a TiCsTe₂(001) slab (C2/c) (slab thickness = 5.9 Å) was studied in GGA-PBEsol, where its net magnetization equals 0.25 μB/atom.
Within mBEEF, Cr₂GdSi₂ (I4/mmm) is found to have a net magnetization of 2.58 μB/atom.